DFT results

| Compound | System | Functional | Remark | Result |
|---|---|---|---|---|
| amorphous SiO$_{2}$ surface with 4.1 fluorine atoms per square nanometer | etch step (*O)2SiF2 + HCl(g) → (*O)SiClF2 + *OH (HCl breaking the Si-O back bond), Si site with initial bond lengths Si-F 1.56, 1.58 Å and Si-O 1.60, 1.61 Å, breaking the 1.61 Å bond, 1.45 nm² cell | HSE06-D3(BJ)//r²SCAN+rVV10 | r2SCAN+rVV10 missed its lab check on barriers; one patch of a glass that a learned potential made; one site of one small amorphous model; the surface is metastable, as it has a lower form | reaction barrier measured from the adsorbed initial state 1.53 eV; ΔE$_{TS}$ vs. isolated reactants 1.22 eV; E$_{a}$ (reverse) 1.03 eV; overall barrier height (largest energy of any state relative to any preceding state) 1.53 eV |
| the gas-phase reaction Ge(iBu)4 → Ge(iBu)3 + iBu | - | a collision-limit estimate on ωB97M(2)//PBE0-D3(BJ) | not checked against measurements | maximum possible log10 k∞ at 200 °C, k∞ in s⁻¹ -14.5; maximum possible log10 k∞ at 300 °C, k∞ in s⁻¹ -8.1; maximum possible log10 k∞ at 400 °C, k∞ in s⁻¹ -3.5 |